crystal & case & theory & remark & result \\
\hline
a-SiO$_{2}$ slab with 4.1 surface OH per nm² & MoCl5 adsorbed on a full inhibitor layer of octylphosphonic acid (bound by OctPO3H2 + OH* → PC8H18O3* + H2O; 4.1 per nm²), less one molecule per cell,, surface cell area 1.45 nm² & transition-state theory on r2SCAN+rVV10 & not checked against measurements; one patch of a glass that a learned potential made; the reference layer relaxed to a lower form; the slab has a lower form; with estimated vibrations & Arrhenius E$_{des}$ for intact molecular desorption at 400 °C 0.63 eV; log10 of the pre-exponential factor for molecular desorption in s⁻¹ at 400 °C 16.5; lg(k$_{des}$/s⁻¹), molecular desorption, T = 250 °C 10.5; lg(k$_{des}$/s⁻¹), molecular desorption, T = 400 °C 11.8; lg(k$_{des}$/s⁻¹), molecular desorption, T = 550 °C 12.7 \\
a-HfO$_{2}$ slab with 6.7 surface OH per nm² & Hf(NO3)4 adsorbed on a full inhibitor layer of (dimethylamino)trimethylsilane (bound by SiMe3(NMe2) + H* → SiC3H9* + C2H7N; 2.5 per nm²), less one molecule per cell,, surface cell area 1.19 nm² & HSE06-D3(BJ)//r2SCAN+rVV10 & not checked against measurements; one patch of a glass that a learned potential made & adsorption energy of the intact molecule, negative when bound -2.02 eV \\
TiN (100), bare & reaction C2H5S* → C2H4 + SH* at a full inhibitor layer of diethyl disulfide (bound by Et2S2 → 2 C2H5S*; 2.8 per nm²), surface cell area 1.78 nm² & r2SCAN+rVV10 & this method missed its lab check on layers' densities and losses & ΔE$_{r}$ (products adsorbed on the surface) 1.11 eV; energy change of reaction, with the gaseous product released from the surface 1.46 eV; energy cost of desorbing the volatile by-product 0.35 eV \\
clean Ru(0001) & reaction Hf(NMe2)4 → C8H23HfN4* + H* (by C-H scission; Hf(NMe2)4 = tetrakis(dimethylamido)hafnium) at a full inhibitor layer of butyl(dimethylamino)dimethylsilane (bound by SiMe2(nBu)(NMe2) → SiC8H20N* + ½ H2; 1.9 per nm²), less one molecule per cell,, surface cell area 1.57 nm² & r2SCAN+rVV10 & an unconfirmed saddle; the inhibitors move aside, over an unknown barrier & transition-state C–H distance (reacting atoms) 1.51 Å; transition-state C–Ru distance (reacting atoms) 2.29 Å; transition-state H–Ru distance (reacting atoms) 1.66 Å \\
clean W(110) & reaction Hf(NMe2)4 → C8H23HfN4* + H* (by C-H scission; Hf(NMe2)4 = tetrakis(dimethylamido)hafnium) at a full inhibitor layer of (dimethylamino)dimethyl(octyl)silane (bound by SiMe2(nOct)(NMe2) → SiC11H26N* + CH3*; 1.3 per nm²), surface cell area 1.48 nm², p = 10 Pa & transition-state theory on rev-vdW-DF2//r2SCAN+rVV10 & not checked against measurements; its electronic state is in doubt; with estimated vibrations & Arrhenius activation energy for reaction from the adsorbed state (250 °C) 0.89 eV; log10(k/s⁻¹) from the adsorbed state at 250 °C -0.1; decadic logarithm of the reverse reaction rate constant, k in s⁻¹, at 250 °C 6.3 \\